First-principles data

crystal, space group, case, theory, O–O bond length at the defect [Å], average distance between the defect Si atom and 2 neighboring O atoms [Å]
monoclinic zirconium(IV) oxide, "P2_1/c, No. 14", "Si–O complex (Si_{Zr}–O_{i}), net charge +1, oxygen site of coordination number 3, defect symmetry C1", PBEsol at r2SCAN's lattice, 1.358, 1.771